Simulation summary

When CaRhIrP2 (C2/m) is calculated with r²SCAN, the spectral reflectance R(λ) at 450 nm is 43 %, the spectral reflectance R(λ) at 550 nm is 40 %, the spectral reflectance R(λ) at 633 nm is 41 % and the spectral reflectance R(λ) at 650 nm is 41 %.

We ran r²SCAN on orthorhombic indium trifluoride (Pnma) and found that its zz component of the In electric-field-gradient tensor in its principal axis system is -8.39 ×10²¹ V/m², its asymmetry parameter η of the In EFG tensor is 0.59, its modulus of the indium nuclear quadrupole coupling e²Qq/h is 157 MHz and its highest pure quadrupole resonance frequency of indium is 25.4 MHz.

When tetragonal PaAuMnO₆ (P4₂nm) is calculated with r2SCAN+U, the ab-plane effective electron mass is 1.2 mₑ and the electron effective mass along the c axis is 18 mₑ.

We ran GW (G0W0 from r2SCAN) on CuPt-ordered InAs₀.₅P₀.₅ and found that its calculated minimum direct band gap is 0.84 eV, its quasiparticle weight at the valence band maximum is 0.75, its QP weight at the CBM is 0.77, its calculated band-gap energy (incl. SOC) is 0.76 eV and its calculated lowest direct energy gap with spin–orbit effects is 0.76 eV.